First-principles data

- Ru (0001), bare, full inhibitor layer of 3-hexyne (bound by hexyne → C6H9* + ½ H2), supercell area 1.57 nm², surface density 3.2 molecules per nm²: r2SCAN+rVV10 average carbon–ruthenium distance for the bonds that attach the adsorbate to the surface 2.18 Å, mean Q_Bader of a molecule's largest adsorbed fragment -0.70 e, change in the surface-normal dipole moment per cell compared with the uninhibited surface, positive if its positive end is on the vacuum side 1.50 e Å